Calculated properties

1. Ca6SO2Cl6 in P-31m: HISS (remark: doubtful: it includes the strain energy of another functional's geometry) energy of mixing from Ca2SCl2 and Ca2OCl2 in the P-3m1 structure 37.37 meV/atom
2. Ca6S2OCl6 in P-31m: LDA (remark: doubtful: it includes the strain energy of another functional's geometry) energy of mixing from Ca2SCl2 and Ca2OCl2 in the P-3m1 structure 34.13 meV/atom